DFT results

| Crystal | Space group | Case | Method | Average binding energy of interstitial O [eV] | Relative volume change on filling with oxygen [%] | Energy above competing phases after full O insertion [meV per atom] | Calculated band gap after filling with oxygen [eV] |
|---|---|---|---|---|---|---|---|
| Ba1 O4 Sn3 | P-62c, #190 | element: O | HSE | 2.27 | 8.7 | 94 | 3.80 |